Simulation summary

formula  system  method  remark  result
bond scission of adsorbed CHCHCCHO that gives CHCHCCO* and H* on copper (111)  -  harmonic transition-state theory on RPBE//rev-vdW-DF2  -  log10 of the forward rate constant in s⁻¹ (200 °C) 5.9; log10 of the forward rate constant in s⁻¹ (300 °C) 7.3; log10 of the forward rate constant in s⁻¹ (400 °C) 8.3; log10 of the backward rate constant in s⁻¹ (300 °C, per site at unit coverages) 7.4
HCO* → CO* + H* on the Si-terminated CoSi2(111) surface  -  harmonic transition-state theory on RPBE//rev-vdW-DF2  -  log10 of the forward rate constant in s⁻¹ (200 °C) 5.3; log10 of the forward rate constant in s⁻¹ (300 °C) 6.8; log10 of the forward rate constant in s⁻¹ (400 °C) 7.9; log10 of the backward rate constant in s⁻¹ (300 °C, per site at unit coverages) -1.1
the reaction SiBr3Cl* → SiBr2Cl* + Br* on Si-terminated NbSi2(10-12)  -  harmonic transition-state theory on RPBE//rev-vdW-DF2  the reactant is unbound in this method, so this means little  log10 of the forward rate constant in s⁻¹ (200 °C) 6.9; log10 of the forward rate constant in s⁻¹ (300 °C) 7.9; log10 of the forward rate constant in s⁻¹ (400 °C) 8.6
surface reaction chain-C6(ads) → 2 CCC(ads) on the Al-terminated (110) surface of Al3Ti  chain-C6: a chain of bare carbon atoms  harmonic transition-state theory on optB88-vdW//rev-vdW-DF2  the same calculation in rev-vdW-DF2 missed its lab check on barriers; the surface itself rearranges  log10 of the forward rate constant in s⁻¹ (200 °C) 10.8; log10 of the forward rate constant in s⁻¹ (300 °C) 11.2; log10 of the forward rate constant in s⁻¹ (400 °C) 11.4; log10 of the backward rate constant in s⁻¹ (300 °C, per site at unit coverages) -5.8
decomposition Al(CH3)2ClI* → Al(CH3)2I* + Cl* over Al-terminated γ-TiAl(110)  -  harmonic transition-state theory on RPBE//rev-vdW-DF2  a lower path, on which other bonds change too, may exist; a reactant or product has no intact minimum; further bonds break past the saddle  log10 of the forward rate constant in s⁻¹ (200 °C) 3.7; log10 of the forward rate constant in s⁻¹ (300 °C) 5.4; log10 of the forward rate constant in s⁻¹ (400 °C) 6.5
reaction Ir(CH2CHCHCH2)(Cp)* + O* → Ir(cyclo[CCHCHCHCH])(CH2CHCHCH2)* + OH* on Ir(111)  -  harmonic transition-state theory on optB88-vdW//rev-vdW-DF2  the same calculation in rev-vdW-DF2 missed its lab check on barriers; a lower path, on which other bonds change too, may exist  log10 of the forward rate constant in s⁻¹ (200 °C, per site at unit coverages) 6.1; log10 of the forward rate constant in s⁻¹ (300 °C, per site at unit coverages) 7.4; log10 of the forward rate constant in s⁻¹ (400 °C, per site at unit coverages) 8.4; log10 of the backward rate constant in s⁻¹ (300 °C, per site at unit coverages) -15.0
the reaction W(Cp)* → W(cyclo[CCHCHCHCH])* + H* on W(110)  -  harmonic transition-state theory on rev-vdW-DF2  this method missed its lab check on barriers  log10 of the forward rate constant in s⁻¹ (200 °C) 7.4; log10 of the forward rate constant in s⁻¹ (300 °C) 8.3; log10 of the forward rate constant in s⁻¹ (400 °C) 8.9; log10 of the backward rate constant in s⁻¹ (300 °C, per site at unit coverages) 4.0
reaction Rh(acac)(CO)2* + O* → Rh(CO)2* + CH3C(O)2CHC(CH3)O* on Rh(111) precovered with 7.6 O per nm²  1.57 nm² cell, acac: acetylacetonate  harmonic transition-state theory on r2SCAN+rVV10//rev-vdW-DF2  the same calculation in rev-vdW-DF2 missed its lab check on clean surfaces' barriers; the layer rearranges into a higher form than its reference, and a lower one may exist; the search may have missed a lower arrangement of the layer; the barrier may be too low, as DFT didn't follow the whole path; DFT didn't follow the whole path; the slab's lower magnetic state isn't used; may be too fast, as any rise to the separated fragments isn't counted  log10 of the forward rate constant in s⁻¹ (200 °C, per site at unit coverages) -10.7; log10 of the forward rate constant in s⁻¹ (300 °C, per site at unit coverages) -6.5; log10 of the forward rate constant in s⁻¹ (400 °C, per site at unit coverages) -3.5
CH3N(C)CHC* → CH3NC* + CHC* on Al/Co-terminated CoAl(110)  -  harmonic transition-state theory on optB88-vdW//rev-vdW-DF2  the same calculation in rev-vdW-DF2 missed its lab check on barriers; the program warned about an electronic state; a much lower path may exist  log10 of the forward rate constant in s⁻¹ (200 °C) -1.1; log10 of the forward rate constant in s⁻¹ (300 °C) 1.5; log10 of the forward rate constant in s⁻¹ (400 °C) 3.3
the reaction MoF5* + SiCl3* → MoF4* + SiCl3F* on Si-terminated Mo3Si(110)  -  harmonic transition-state theory on r2SCAN+rVV10//rev-vdW-DF2  the same calculation in rev-vdW-DF2 missed its lab check on barriers; further bonds break past the saddle  log10 of the forward rate constant in s⁻¹ (200 °C, per site at unit coverages) 2.5; log10 of the forward rate constant in s⁻¹ (300 °C, per site at unit coverages) 4.4; log10 of the forward rate constant in s⁻¹ (400 °C, per site at unit coverages) 5.7
bond-breaking step Al(N(CH3)2)Cl2_ads → Al(N(CH3)2)Cl_ads + Cl_ads on the Al/Ir-terminated IrAl(110) slab  -  harmonic transition-state theory on optB88-vdW//rev-vdW-DF2  the same calculation in rev-vdW-DF2 missed its lab check on barriers  log10 of the forward rate constant in s⁻¹ (200 °C) 9.8; log10 of the forward rate constant in s⁻¹ (300 °C) 10.4; log10 of the forward rate constant in s⁻¹ (400 °C) 10.8; log10 of the backward rate constant in s⁻¹ (300 °C, per site at unit coverages) 10.0; log10 of the reaction probability per collision from the gas (300 °C) 0.0
the reaction BH2OC(CH3)(CHC(CH3)(O))* → acac* + BH2* on Mo(321)  acac: acetylacetonate  harmonic transition-state theory on rev-vdW-DF2  this method missed its lab check on barriers  log10 of the forward rate constant in s⁻¹ (200 °C) 8.3; log10 of the forward rate constant in s⁻¹ (300 °C) 9.1; log10 of the forward rate constant in s⁻¹ (400 °C) 9.7; log10 of the backward rate constant in s⁻¹ (300 °C, per site at unit coverages) 1.3; log10 of the reaction probability per collision from the gas (300 °C) 0.0
the reaction CH2OH* → CHOH* + H* on Co(0001)  -  harmonic transition-state theory on RPBE//rev-vdW-DF2  -  log10 of the forward rate constant in s⁻¹ (200 °C) 9.9; log10 of the forward rate constant in s⁻¹ (300 °C) 10.5; log10 of the forward rate constant in s⁻¹ (400 °C) 10.9; log10 of the backward rate constant in s⁻¹ (300 °C, per site at unit coverages) 7.3
elementary step SiI2OH* → SiIOH* + I* on the Ru/Si-terminated (110) surface of RuSi in the CsCl structure type  -  harmonic transition-state theory on optB88-vdW//rev-vdW-DF2  the same calculation in rev-vdW-DF2 missed its lab check on barriers  log10 of the forward rate constant in s⁻¹ (200 °C) 10.5; log10 of the forward rate constant in s⁻¹ (300 °C) 10.8; log10 of the forward rate constant in s⁻¹ (400 °C) 11.0; log10 of the backward rate constant in s⁻¹ (300 °C, per site at unit coverages) 11.4
Langmuir–Hinshelwood step H2* + Cl* → HCl* + H* on Al/Sc-terminated Al3Sc(111)  -  harmonic transition-state theory on rev-vdW-DF2  this method missed its lab check on barriers  log10 of the forward rate constant in s⁻¹ (200 °C, per site at unit coverages) -1.0; log10 of the forward rate constant in s⁻¹ (300 °C, per site at unit coverages) 1.3; log10 of the forward rate constant in s⁻¹ (400 °C, per site at unit coverages) 2.9; log10 of the backward rate constant in s⁻¹ (300 °C, per site at unit coverages) 11.0
elementary step Ta(HF)NF2(ad) → TaNF2(ad) + HF(ad) on ε-TaN(10-11) terminated by N atoms  -  harmonic transition-state theory on optB88-vdW//rev-vdW-DF2  the same calculation in rev-vdW-DF2 missed its lab check on barriers; freeing the products takes more than this barrier; a reactant or product has no intact minimum; further bonds break past the saddle  log10 of the forward rate constant in s⁻¹ (200 °C) 11.9; log10 of the forward rate constant in s⁻¹ (300 °C) 12.1; log10 of the forward rate constant in s⁻¹ (400 °C) 12.3
the reaction cyclo[C(CH2CH3)(SiCl3)CHCHCHCH]* → (EtCp)* + SiCl3* on Ni/Si-terminated NiSi(111)  -  harmonic transition-state theory on RPBE//rev-vdW-DF2  a lower path, on which other bonds change too, may exist  log10 of the forward rate constant in s⁻¹ (200 °C) -1.0; log10 of the forward rate constant in s⁻¹ (300 °C) 1.9; log10 of the forward rate constant in s⁻¹ (400 °C) 4.0; log10 of the backward rate constant in s⁻¹ (300 °C, per site at unit coverages) -10.1; log10 of the reaction probability per collision from the gas (300 °C) -17.9
reaction Ni(acac)* → Ni* + acac* on Si-terminated NiSi2(111)  acac: acetylacetonate  harmonic transition-state theory on rev-vdW-DF2  this method missed its lab check on barriers; the barrier may be far too high, as the path may not begin at the reactant's lowest pose; an earlier saddle may be higher  log10 of the forward rate constant in s⁻¹ (200 °C) 6.2; log10 of the forward rate constant in s⁻¹ (300 °C) 7.7; log10 of the forward rate constant in s⁻¹ (400 °C) 8.7; log10 of the backward rate constant in s⁻¹ (300 °C, per site at unit coverages) 7.9
cleavage of iodine from surface-bound SiI3, with SiI2 and I both staying adsorbed, on C54-TiSi2(111) terminated by silicon  -  harmonic transition-state theory on r2SCAN+rVV10//rev-vdW-DF2  the same calculation in rev-vdW-DF2 missed its lab check on barriers  log10 of the forward rate constant in s⁻¹ (200 °C) 11.6; log10 of the forward rate constant in s⁻¹ (300 °C) 11.8; log10 of the forward rate constant in s⁻¹ (400 °C) 11.8; log10 of the backward rate constant in s⁻¹ (300 °C, per site at unit coverages) 9.6
reaction 2 NH2* → NH3* + NH* on Hf/N-terminated HfN(100)  -  harmonic transition-state theory on optB88-vdW//rev-vdW-DF2  the same calculation in rev-vdW-DF2 missed its lab check on barriers; the program warned about an electronic state  log10 of the forward rate constant in s⁻¹ (200 °C, per site at unit coverages) 3.7; log10 of the forward rate constant in s⁻¹ (300 °C, per site at unit coverages) 5.8; log10 of the forward rate constant in s⁻¹ (400 °C, per site at unit coverages) 7.3
the reaction Ru(C6H6)(chd)* → Ru(cyclo[CH2CHCHCHCHCH])(C6H6)* + H* on Ru(0001) precovered with 10.1 H per nm²  1.59 nm² cell, chd: 1,3-cyclohexadiene  harmonic transition-state theory on optB88-vdW//rev-vdW-DF2  the same calculation in rev-vdW-DF2 missed its lab check on clean surfaces' barriers; the search may have missed a lower arrangement of the layer; may be too fast, as any rise to the separated fragments isn't counted  log10 of the forward rate constant in s⁻¹ (200 °C) 2.9; log10 of the forward rate constant in s⁻¹ (300 °C) 4.6; log10 of the forward rate constant in s⁻¹ (400 °C) 5.8
the reaction CH3NCH2* → CH3NCH* + H* on Al-terminated θ-CuAl2(001)  -  harmonic transition-state theory on optB88-vdW//rev-vdW-DF2  the same calculation in rev-vdW-DF2 missed its lab check on barriers  log10 of the forward rate constant in s⁻¹ (200 °C) 2.0; log10 of the forward rate constant in s⁻¹ (300 °C) 4.0; log10 of the forward rate constant in s⁻¹ (400 °C) 5.5; log10 of the backward rate constant in s⁻¹ (300 °C, per site at unit coverages) 7.8; log10 of the reaction probability per collision from the gas (300 °C) 0.0
reaction SiN(CH3)2* + H* → HN(CH3)2* + Si* on Si-terminated TiSi(210) (axes b < c < a)  -  harmonic transition-state theory on RPBE//rev-vdW-DF2  the saddle is only one stage's, and another may be higher; DFT didn't follow the whole path  log10 of the forward rate constant in s⁻¹ (200 °C, per site at unit coverages) 1.6; log10 of the forward rate constant in s⁻¹ (300 °C, per site at unit coverages) 3.7; log10 of the forward rate constant in s⁻¹ (400 °C, per site at unit coverages) 5.2; log10 of the backward rate constant in s⁻¹ (300 °C, per site at unit coverages) 1.5
surface reaction SiClCH3* → SiCH3* + Cl* on the Si-terminated PtSi(011) surface (axes b < a < c)  -  harmonic transition-state theory on r2SCAN+rVV10//rev-vdW-DF2  the same calculation in rev-vdW-DF2 missed its lab check on barriers  log10 of the forward rate constant in s⁻¹ (200 °C) 10.2; log10 of the forward rate constant in s⁻¹ (300 °C) 10.6; log10 of the forward rate constant in s⁻¹ (400 °C) 10.9; log10 of the backward rate constant in s⁻¹ (300 °C, per site at unit coverages) 5.5
the reaction MoO2Cl2* → MoOCl2* + O* on Si-terminated tetragonal MoSi2(112)  -  harmonic transition-state theory on RPBE//rev-vdW-DF2  -  log10 of the forward rate constant in s⁻¹ (200 °C) 7.5; log10 of the forward rate constant in s⁻¹ (300 °C) 8.4; log10 of the forward rate constant in s⁻¹ (400 °C) 9.1; log10 of the backward rate constant in s⁻¹ (300 °C, per site at unit coverages) 5.5; log10 of the reaction probability per collision from the gas (300 °C) 0.0
the reaction Ru(acac)(CO)2* → Ru(CO)2* + acac* on Al-terminated RuAl(100)  acac: acetylacetonate  harmonic transition-state theory on optB88-vdW//rev-vdW-DF2  the same calculation in rev-vdW-DF2 missed its lab check on barriers; an earlier saddle may be higher  log10 of the forward rate constant in s⁻¹ (200 °C) 11.3; log10 of the forward rate constant in s⁻¹ (300 °C) 11.7; log10 of the forward rate constant in s⁻¹ (400 °C) 12.1; log10 of the backward rate constant in s⁻¹ (300 °C, per site at unit coverages) 9.0
the reaction CH2NH* → CHNH* + H* on Si-terminated ZrSi2(021) (axes c < a < b)  -  harmonic transition-state theory on r2SCAN+rVV10//rev-vdW-DF2  the same calculation in rev-vdW-DF2 missed its lab check on barriers  log10 of the forward rate constant in s⁻¹ (200 °C) 3.9; log10 of the forward rate constant in s⁻¹ (300 °C) 5.5; log10 of the forward rate constant in s⁻¹ (400 °C) 6.7; log10 of the backward rate constant in s⁻¹ (300 °C, per site at unit coverages) 3.4; log10 of the reaction probability per collision from the gas (300 °C) 0.0
dissociation of adsorbed CH2N into adsorbed CH2 and N on the Al/Ni-terminated NiAl(110) surface  -  harmonic transition-state theory on optB88-vdW//rev-vdW-DF2  the same calculation in rev-vdW-DF2 missed its lab check on barriers  log10 of the forward rate constant in s⁻¹ (200 °C) -5.5; log10 of the forward rate constant in s⁻¹ (300 °C) -2.2; log10 of the forward rate constant in s⁻¹ (400 °C) 0.1; log10 of the backward rate constant in s⁻¹ (300 °C, per site at unit coverages) 2.4
dissociation of adsorbed SiHCl into adsorbed SiH and an adsorbed Cl atom on Ni-terminated δ-Ni2Si(100) (axes b < a < c)  -  harmonic transition-state theory on rev-vdW-DF2  this method missed its lab check on barriers  log10 of the forward rate constant in s⁻¹ (200 °C) 10.0; log10 of the forward rate constant in s⁻¹ (300 °C) 10.4; log10 of the forward rate constant in s⁻¹ (400 °C) 10.8; log10 of the backward rate constant in s⁻¹ (300 °C, per site at unit coverages) 10.2
the reaction CpH* → (Cp)* + H* on Si-terminated TaSi2(10-12)  -  harmonic transition-state theory on optB88-vdW//rev-vdW-DF2  the same calculation in rev-vdW-DF2 missed its lab check on barriers; a much lower path may exist  log10 of the forward rate constant in s⁻¹ (200 °C) 3.2; log10 of the forward rate constant in s⁻¹ (300 °C) 5.1; log10 of the forward rate constant in s⁻¹ (400 °C) 6.5; log10 of the backward rate constant in s⁻¹ (300 °C, per site at unit coverages) 4.2; log10 of the reaction probability per collision from the gas (300 °C) -2.9
surface reaction SiH3I* → SiH3* + I* on the Si-terminated IrSi(011) surface (axes b < a < c)  -  harmonic transition-state theory on RPBE//rev-vdW-DF2  the saddle has no imaginary mode on a rigid slab; it probably has a faster way to split; the saddle is mainly another motion than the bond's breaking; the reactant is unbound in this method, so this means little  log10 of the forward rate constant in s⁻¹ (200 °C) 11.6; log10 of the forward rate constant in s⁻¹ (300 °C) 11.7; log10 of the forward rate constant in s⁻¹ (400 °C) 11.8
AlH2* → AlH* + H* on the Al-terminated Al3Ta(110) surface  -  harmonic transition-state theory on optB88-vdW//rev-vdW-DF2  the same calculation in rev-vdW-DF2 missed its lab check on barriers; the saddle has no imaginary mode on a rigid slab  log10 of the forward rate constant in s⁻¹ (200 °C) 6.7; log10 of the forward rate constant in s⁻¹ (300 °C) 7.9; log10 of the forward rate constant in s⁻¹ (400 °C) 8.7